Calculated properties

Compound  System  Theory  Remark  Result
amorphous Ga-Zn oxide (Ga:Zn = 1:2)  defect-free, quenched sample 2  LAK ΔSCF on r2SCAN geometries  such values missed their lab check; a learned potential made the glass  change in the mean binding-energy difference O 1s less Ga 2p (relative to crystalline β-Ga2O3) -0.15 eV; change in the mean binding-energy difference O 1s less Zn 2p (relative to crystalline ZnO) -0.36 eV
amorphous gallium zinc oxide with an atomic Ga:Zn ratio of 2:1  defect-free quenched configuration #2  r2SCAN ΔSCF  such values missed their lab check; a learned potential made the glass  change in the mean binding-energy difference O 1s less Ga 2p (relative to crystalline β-Ga2O3) -0.16 eV; change in the mean binding-energy difference O 1s less Zn 2p (relative to crystalline ZnO) -0.02 eV
low-density amorphous InGaZnO₄ (5.53 g/cm³)  non-defective  HSE06 ΔSCF on r2SCAN geometries  such values missed their lab check; a learned potential made the glass  change in the mean binding-energy difference O 1s less Ga 2p (relative to crystalline β-Ga2O3, mean over 8 quenched samples) -0.27 eV; change in the mean binding-energy difference O 1s less Ga 2p (relative to crystalline β-Ga2O3, lowest of 8 quenched samples) -0.38 eV; change in the mean binding-energy difference O 1s less Ga 2p (relative to crystalline β-Ga2O3, highest of 8 quenched samples) -0.19 eV; scatter (1σ) of the change in the mean binding-energy difference O 1s less Ga 2p (over 8 quenched samples) 0.07 eV; change in the mean binding-energy difference O 1s less In 3d (relative to crystalline In2O3, mean over 8 quenched samples) 0.15 eV; change in the mean binding-energy difference O 1s less In 3d (relative to crystalline In2O3, lowest of 8 quenched samples) -0.03 eV
amorphous gallium zinc oxide with an atomic Ga:Zn ratio of 1:5  defect-free quenched configuration #2  HSE06 ΔSCF on r2SCAN geometries  such values missed their lab check; a learned potential made the glass  change in the mean binding-energy difference O 1s less Ga 2p (relative to crystalline β-Ga2O3) -0.22 eV; change in the mean binding-energy difference O 1s less Zn 2p (relative to crystalline ZnO) -0.35 eV
amorphous gallium zinc oxide with an atomic Ga:Zn ratio of 1:1  defect-free quenched configuration #2  HSE06 ΔSCF on r2SCAN geometries  such values missed their lab check; a learned potential made the glass  change in the mean binding-energy difference O 1s less Ga 2p (relative to crystalline β-Ga2O3) -0.16 eV; change in the mean binding-energy difference O 1s less Zn 2p (relative to crystalline ZnO) -0.22 eV